Simulation summary

a single Ru adatom on Cu(111) with Ti in a quarter of its top layer; transition-state theory on r²SCAN+rVV10 (remark: not checked against measurements; the added element's arrangement is assumed); per-path rate constant for hopping in the lowest-barrier direction at 25 °C 25 s⁻¹; per-path rate constant for hopping in the lowest-barrier direction at 100 °C 4700 s⁻¹; per-path rate constant for hopping in the lowest-barrier direction at 250 °C 1.8e+06 s⁻¹; per-path rate constant for hopping in the lowest-barrier direction at 400 °C 4.9e+07 s⁻¹